1. amorphous InGaZnO4 (a-InGaZnO4), O atom (of a hydroxyl; neighbours Zn at 1.95 Å (which has 4 O), Zn at 2.17 Å (4 O), In at 2.27 Å (6 O); H at 0.972 Å; 0.97 Å from the defect) at interstitial H (charge -1; as a hydroxyl; nearest metals Zn at 2.3 Å, In at 2.4 Å, Zn at 2.4 Å, Zn at 2.5 Å and Zn at 2.8 Å): HSE06 ΔSCF on r2SCAN geometries (remark: a learned potential made the glass; it may ionize in a larger cell; metals trap two of the electrons, and in HSE06 such forms are almost never as stable as charge +1; includes a lasting rearrangement of the glass; without the cell's charged background, about 0.2 eV higher per unit of positive charge) ΔBE(O 1s) relative to the O mean in the defect-free film 1.67 eV